hcp-Ru (21-31) twin boundary (solute: Co), substituted for Ru, areal solute concentration 1.07 atoms/nm²; LDA + Landauer transport (remark: the same calculation in r2SCAN missed its lab check on pure metals' clean boundaries; what a magnetic solute adds depends strongly on the functional; the functionals differ on the solute's moment; may not be converged; its magnetic state is unsure); additional specific resistance due to the solute 0.002 fΩ m²; areal resistance 0.761 fΩ m²; average electron reflection coefficient 53.6 %; ballistic Landauer conductance per unit area 0.7039 ×10¹⁵ S/m²
aqueous oxidation of the Si(OH)$_{2}$-Si back bond at an edge site of an H-capped Si10 cluster modelling silicon (100), by H$_{2}$O$_{2}$ with NH$_{3}$, stepwise oxidation by 1 molar preassociated etchant with 3 added explicit waters; r2SCAN-D4/SMD//B3LYP-D4 (remark: this method missed its lab check); largest free energy barrier at 25 °C measured from the reactants or any preceding minimum 36.4 kJ mol⁻¹; log10 of the reaction rate per bond in 1/s from the Eyring equation at 25 °C with the preassociated etchant complex at 1 M 6.4